Calculations on a Cl atom (bonded to Mo, and to Si of the surface) of intact adsorbed MoOCl4 on Si(100)-(2×1), with one H on each dimer atom (coverage 0.85 per nm²) with r2SCAN on r2SCAN+rVV10 geometries (remark: partly dissociated, with a bond stretched by over 18%; at best metastable, as a reacted form is lower; a bond of the surface opens) yield a Bader charge of Cl (ground state) of -0.71 e, a Bader charge of Cl (with the core hole, counting its charge) of -0.04 e and an adsorbate's gain of Bader electrons with the core hole (which overstates the charge transfer) of 0.18. Calculations on the band of the antisymmetric C-H stretch of CH3 bonded to N (3 modes per cell) at the reacting site after the step SiMe3(NMe2) → SiMe3* + NMe2* on Mo(110), with half a layer of O in threefold hollows (2×1) (1.1 nm² cell) with GGA-PBEsol (remark: such values missed their lab check in r2SCAN+rVV10; the product may have lower forms) yield a harmonic wavenumber (intensity-weighted mean) of 2975 cm-1. Calculations on the aqueous oxidation of the Si-C bond of Si(OSiH3)2(OH)-CH3 (a cluster model of a low-k organosilicate) by peracetic acid (stepwise oxidation mechanism, 3 additional explicit waters, etchant concentration 1 mol/L) with ωB97M-V/C-PCM//B3LYP-D4 (remark: this method missed its lab check; the change with temperature is unreliable; probably too high, as this functional overestimates saddles with a long O-O bond) yield a log10 of the Eyring rate per bond in s⁻¹ (80 °C, 1 mol/L of etchant) of -13.7. Calculations on the gas-phase dissociative ionization e⁻ + Cr(C6H6)(CO)3 → Cr(C6H6)(CO)2⁺ + CO + 2 e⁻ with B2GP-PLYP-D3(BJ)//ωB97X-D3(BJ) (remark: not checked against measurements; the double hybrid and the other functionals disagree; spin-contaminated) yield a thermochemical threshold energy at 0 K of 9.77 eV. Calculations on a Ga atom (neighbours O at 1.83, 1.87, 1.88 and 1.90 Å; nearest metal In at 3.11 Å; 6.9 Å from the defect) at an O vacancy holding one H (charge 0; as H on metal; the missing O was bonded to 1 In and 2 Ga; nearest metals Ga at 1.7 Å, Ga at 2.1 Å, In at 3.0 Å, Ga at 3.2 Å and Ga at 3.3 Å) in amorphous multicomponent oxide with In, Ga and Zn cations in a mole ratio of 1:4:1 with LAK on r2SCAN geometries (remark: a learned potential made the glass; it may ionize in a larger cell; this form is never the stable one in HSE06) yield a net s spin on the atom (in its PAW sphere) of 0.006 electrons, a net p spin on the atom (in its PAW sphere) of 0.004 electrons and a net d spin on the atom (in its PAW sphere) of 0.001 electrons. Calculations on an N atom (bonded to 2 C and Ta, and to Hf of the surface; one of 2 alike) of intact adsorbed Ta(NMe2)5 on bare monoclinic HfO2(-111) (coverage 0.76 per nm²) with r2SCAN ΔSCF on r2SCAN+rVV10 geometries (remark: its lab check passed, but had no case like this; partly dissociated, with a bond stretched by over 18%) yield a core-level N 1s binding energy (from the vacuum level of the adsorbate-free surface, calibrated to one measured line) of 402.83 eV. With r2SCAN+rVV10, we obtain for Ru(0001)-supported Mg6 cluster (minimum-energy configuration found, non-reacted with the surface) (remark: this method missed its lab check; the program warned about an electronic state) a binding energy per atom against isolated adatoms (positive if bound) of -0.12 eV, an energy to detach one atom as an isolated adatom of -0.14 eV, an energy per atom relative to the bulk metal of -0.76 eV, a binding energy per atom against free atoms (positive if bound) of 2.58 eV, an energy to split into adsorbed clusters of 4 and 2 atoms of -0.16 eV and an energy to split into adsorbed clusters of 3 and 3 atoms of -0.18 eV. Calculations on Hf_1 on Ag(100) with RPBE (remark: the same calculation in r2SCAN+rVV10 missed its lab check on barriers) yield a hopping diffusion barrier in the easiest direction of 0.639 eV and a barrier for exchange with a surface atom of 0.147 eV. Calculations on OH adsorbed on bare Nb(110) (coverage 0.81 per nm², intact) with RPBE yield a shortest bond from adsorbate O to surface Nb of 2.24 Å. With r²SCAN, we obtain for an In atom (bonded to 6 O; 3.70 Å from the defect) at interstitial H (charge +1; as a hydroxyl; nearest metals Ga at 2.5 Å, In at 2.7 Å, In at 2.9 Å, Zn at 3.1 Å and Ga at 3.1 Å) in amorphous multicomponent oxide with In, Ga and Zn cations in a mole ratio of 2:3:1 (remark: not checked against measurements; a learned potential made the glass; without the cell's charged background, about 0.2 eV higher per unit of positive charge; with the core hole its sign may differ) an initial-state In 1s binding-energy shift (relative to its element's mean in the defect-free film) of 0.11 eV and an initial-state In 1s binding-energy shift (relative to the same atom without the defect) of 0.03 eV. Calculations on a substitutional Li impurity at the La site in rhombohedral perovskite LaAlO3 with DD-RSH-CAM yield a distance from the Li atom to its nearest neighbour, O (charge 0) of 2.10 Å, a displacement of the Li atom from the lattice site (charge 0) of 0.57 Å, a distance from the Li atom to its nearest neighbour, O (charge -1) of 2.05 Å, a displacement of the Li atom from the lattice site (charge -1) of 0.82 Å, a distance from the Li atom to its nearest neighbour, O (charge -2) of 2.10 Å and a displacement of the Li atom from the lattice site (charge -2) of 0.62 Å. Calculations on a complex of substitutional Bi and substitutional P in diamond-cubic Ge (at the measured lattice, charge +1, spin 1/2, about Cs symmetry, nucleus: Bi with 3 Ge at 2.70 Å and 1 P at 2.76 Å, part of the defect, 2.76 Å from the atom with the most spin) with r2SCAN on HSE06 geometries (remark: this charge is never the stable one; the isotropic part lacks core polarization) yield an isotropic ²⁰⁹Bi hyperfine coupling a of 7214 MHz and an axial ²⁰⁹Bi hyperfine coupling b (A∥ = a + 2b) of 91.8 MHz. Calculations on an O vacancy defect in ZrSiO4 (I4_1/amd) (charge +1, spin 1/2, about Cs symmetry, nucleus: O with 1 Si at 1.61 Å and 2 Zr at 2.23 to 2.24 Å, 1.61 Å from the atom with the most spin) with HSE (remark: this charge is never the stable one) yield an isotropic ¹⁷O hyperfine coupling a of -49.7 MHz, an axial ¹⁷O hyperfine coupling b (A∥ = a + 2b) of -13.5 MHz, a quadrupole coupling eQVzz/h of ¹⁷O of 3.57 MHz, a field-gradient asymmetry η of 0.88, a net spin on the atom (in its Voronoi cell) of 0.084 electrons and a net s spin on the atom (in its PAW sphere) of 0.006 electrons. With r²SCAN, we obtain for a Zn atom (bonded to 4 O; 2.59 Å from the defect) at interstitial H (charge +1; as a hydroxyl; nearest metals Zn at 2.4 Å, Ga at 2.5 Å, Zn at 2.6 Å, Zn at 2.6 Å and Zn at 2.8 Å) in gallium zinc oxide (amorphous, 1 Ga per 5 Zn) (remark: such values missed their lab check; a learned potential made the glass; includes a lasting rearrangement of the glass) a quadrupole coupling C_Q of ⁶⁷Zn of -18.6 MHz and a field-gradient asymmetry η of 0.71. Calculations on a B interstitial in Fe (Im-3m) (ferromagnetic, lowest-energy site, B coordinated by 6 Fe, α-rhombohedral B reference) with r2SCAN on rescaled RPBE geometries (remark: the same calculation in RPBE missed its lab check on heats of solution; this functional tends to overestimate metals' moments) yield a solution energy (without zero-point energy) of 0.71 eV. Calculations on P-4m2 InAlP2 doped with 1.4×10²¹ cm⁻³ Sn (12.5% of the In sites) (chemically ordered alloy, periodic neutral impurities, r2SCAN lattice of the undoped host, spin-orbit coupling neglected) with TASK on r2SCAN geometries (remark: not checked against measurements; its carriers are neither clearly free nor bound) yield a calculated mean energy of the majority-spin impurity band in the gap (above the valence band edge) of 2.25 eV, a calculated bottom of the majority-spin impurity band in the gap (above the valence band edge) of 1.82 eV, a calculated top of the majority-spin impurity band in the gap (above the valence band edge) of 2.43 eV, a filling of the majority-spin impurity band in the gap of 85 %, a share on Sn of the majority-spin impurity band in the gap of 28 % and a share on Sn's neighbors of the majority-spin impurity band in the gap of 44 %. Calculations on aqueous-phase Si–N bond scission by H3PO4 + H3O⁺ in the SiCN model cluster Si(CH3)2(NH2)-NHSiH3 (microsolvated by 3 additional H2O, c(preassociated etchant) = 1 mol/L, competing associative path, not the lowest path found) with PBE0-D3(BJ)/SMD//B3LYP-D4 (remark: this method missed its lab check; rough, as a constrained structure stands in for a saddle; ωB97M-V's Si-N barriers are far below those from measured etch rates) yield a Gibbs energy barrier at 25 °C (largest rise from the reactants or any minimum reached first) of 37.9 kJ/mol. With HSE06-D3//r2SCAN+rVV10, we obtain for HCOOH/β-Si3N4(0001) (clean surface) (molecular adsorption, coverage 0.67 nm⁻²) (remark: not checked against measurements; the surface is metastable, as it has a lower form; at best metastable, as a reacted form is lower in r2SCAN+rVV10) an adsorption energy (negative if bound) of -2.84 eV. With LDA + Landauer transport, we obtain for Mn substituting for Si at the (111) twin boundary in MnP-type NiSi (2.63 solute atoms per nm²) (remark: the same calculation in r2SCAN missed its lab check on pure metals' clean boundaries; the solute hardly binds there; the solute's site lies off the boundary plane; the solute changed the boundary's structure; what a magnetic solute adds depends strongly on the functional; may not be converged) a specific resistance of one spin channel alone (spin up) of 3.35 fΩ m² and a specific resistance of one spin channel alone (spin down) of 3.66 fΩ m². With LAK on r2SCAN geometries, we obtain for an O atom (bonded to 2 In and 2 Ga; 3.27 Å from the defect) at an O vacancy (charge +2; the missing O was bonded to 3 Ga; nearest metals Ga at 2.0 Å, Ga at 2.1 Å, Ga at 2.2 Å, In at 3.2 Å and Ga at 3.7 Å) in indium gallium oxide (amorphous, 1 In per 2 Ga) (remark: such values missed their lab check; a learned potential made the glass; includes a lasting rearrangement of the glass) a quadrupole coupling C_Q of ¹⁷O of -3.29 MHz. With r2SCAN+rVV10//rev-vdW-DF2, we obtain for the reaction CHNH2* → CNH2* + H* on Co/Si-terminated CoSi2(110) (remark: not checked against measurements) a reaction energy (each species adsorbed separately) of 0.45 eV. Calculations on diamond(111), with one H on each top C atom, after replacing 9.1 H per nm² by Cl (surface unit cell of 0.88 nm²) with RPBE//r2SCAN+rVV10 (remark: r2SCAN+rVV10 missed its lab check on level shifts) yield a shift of the vacuum level from the unmodified surface (against the potential deep in the slab) of 2.18 eV. With HSE, we obtain for near-interface Zn_Hf in an a-HfO2/a-In3GaZn2O8 stack (layer: amorphous HfO2, distance from interface 2: 1.7 Å, bonded atoms: 6 O) (remark: one site in one model; a metastable level; involves a charge at which the stack's own anions bond to each other; this method missed its lab check) a transition level above valence band of amorphous In3GaZn2O8 (+1/0) of 0.86 eV, a transition level below conduction band of amorphous In3GaZn2O8 (+1/0) of 1.41 eV, a transition level above valence band of amorphous HfO2 (+1/0) of 0.80 eV, a transition level below conduction band of amorphous HfO2 (+1/0) of 4.75 eV, a transition level above valence band of amorphous In3GaZn2O8 (0/-1) of 2.00 eV and a transition level below conduction band of amorphous In3GaZn2O8 (0/-1) of 0.27 eV. Calculations on COOH* → CO* + OH* on Ir(100) with r2SCAN+rVV10//rev-vdW-DF2 (remark: the same calculation in rev-vdW-DF2 missed its lab check) yield an activation barrier from the adsorbed reactant of 0.60 eV. Calculations on Si-Si cleavage by OH⁻(aq) in SiGe modeled as the SiF3-Si(SiH3)2GeH3 cluster (microsolvated by 3 extra waters, 1 mol/L etchant, associative route) with ωB97M-V/SMD//B3LYP-D4 (remark: this method missed its lab check) yield an electronic energy of the first intermediate relative to the separated reactants (adduct) of -151.9 kJ/mol, an electronic energy of the second transition state relative to the separated reactants (Si-O forms) of -120.5 kJ/mol, an electronic energy of the second intermediate relative to the separated reactants (adduct) of -130.2 kJ/mol, an electronic energy of the third transition state relative to the separated reactants (Si-Si breaks) of -108.3 kJ/mol, an electronic energy of the third intermediate relative to the separated reactants (with the bond broken and a new group on the center) of -132.8 kJ/mol and an electronic energy of the fourth transition state relative to the separated reactants (H transfer) of -110.9 kJ/mol. Calculations on Al–O bond cleavage in AlCl2(H2O)-OAl(OH)2(H2O) (a cluster model of Al2O3) by F⁻ in aqueous solution (3 additional explicit H₂O, etchant at 1 mol L⁻¹, path starting with binding of the new group at the metal center) with ωB97M-V/SMD//B3LYP-D4 (remark: this method missed its lab check; the metal has fewer neighbors than in many solids, so may react far more easily than its film; the metal may hold too few waters; ωB97M-V's barriers on metals are below measured ones; forms with a further bridge, which can be much lower, were left out) yield a gas-phase electronic part of the Gibbs energy barrier at 25 °C of 17.7 kJ/mol, a continuum solvation part of the Gibbs energy barrier at 25 °C of 34.3 kJ/mol, a zero-point part of the Gibbs energy barrier at 25 °C of -3.3 kJ/mol, a thermal enthalpy part of the Gibbs energy barrier at 25 °C of -0.9 kJ/mol and an entropic (-TΔS) part of the Gibbs energy barrier at 25 °C of 1.0 kJ/mol. With ωB97M-V//r2SCAN+rVV10, we obtain for the reaction Ca* + F* + HCOOH(g) → Ca(HCOO)* + HF(g) at a top Ca atom (originally bonded to 7 F) on (111) facet of CaF2 (surface unit cell of 1.52 nm²) (remark: not checked against measurements) a reaction energy of the ligand's uptake of 0.13 eV. Calculations on the reaction Al(CH3)2Cl* → Al(CH3)2* + Cl* on Al/Sc-terminated Al3Sc(111) precovered with 3.0 (Cp) per nm² (2.03 nm² cell) with r2SCAN+rVV10//rev-vdW-DF2 (remark: the same calculation in rev-vdW-DF2 missed its lab check on clean surfaces' barriers; the surface itself rearranges; the saddle has no imaginary mode on a rigid slab; may include a further rebuilding of the surface) yield an activation barrier from the adsorbed reactant of 0.32 eV. With rev-vdW-DF2, we obtain for TiCp adsorbed on Si/Ti-terminated Ti5Si3(0001) a net Bader charge on the adsorbate of 0.72 e, a work function change on adsorption (one adsorbate per 1.44 nm²) of -0.24 eV and a highest harmonic wavenumber of the adsorbate of 3154 cm-1. With optB88-vdW//rev-vdW-DF2, we obtain for CHCHCCHCCH* → CHCCHCCHC* + H* on Rh(100) (remark: the same calculation in rev-vdW-DF2 missed its lab check) an activation barrier from the adsorbed reactant of 0.76 eV. With PBEsol on rescaled r2SCAN geometries, we obtain for O interstitial migration in NbSi2 (P6_222) (remark: not checked against measurements; reaching this path from the most stable site may cost more) a migration barrier for diffusion in three dimensions (without zero-point energy) of 0.80 eV and a migration barrier for diffusion in three dimensions (with zero-point energy from r2SCAN) of 0.78 eV. With rev-vdW-DF2, we obtain for Cu diffusion along the coincidence interface of Ru(0001) with two sheets of graphene (coincidence lattice of 13:16 surface meshes, azimuthal rotation 13.9°, graphene strained by -1% and -1%) (remark: the same calculation in r2SCAN missed its lab check; an idealized interface) an energy of the substitutional Cu above the most stable state of Cu there of 0.00 eV and an energy of the pair of substitutional Cu and a vacancy on Ru sites above the most stable state of Cu there of 1.01 eV.